PbCdCa [P-62m] | LAK | density of electronic states g(E) within roughly 0.2 eV on either side of the Fermi level: 0.145 states/eV per atom
Sn₂GeSiO₈ [C2] | mBJ | electron band mass: 0.65 m0